When thallium sulfide (Tl2S3) (space group Cc, monoclinic) is calculated with r²SCAN, the mean atomic volume is 28.2 Å^3/atom. We ran Boltzmann equation in the hybrid HSE06 on yttrium gold oxide (Y3AuO) (space group Pnma, orthorhombic) (temperature: 300) and found that its average phonon broadening relative to mode frequency at room temperature from the BTE with the HSE06 hybrid functional is 1.75 % and its wave-like tunneling fraction of κL at room temperature from the Boltzmann transport equation with HSE06 is 7.31 %. We ran GGA-PBEsol on Y2HfN2 (space group R-3m) and found that its total magnetic moment per atom is 0.00 μ_B/atom. We ran G0W0 from r²SCAN on Ti3GeO8 (space group Immm, orthorhombic) and found that its calculated direct–fundamental quasiparticle gap difference (G₀W₀, electron–hole interaction neglected) is 0.00 eV.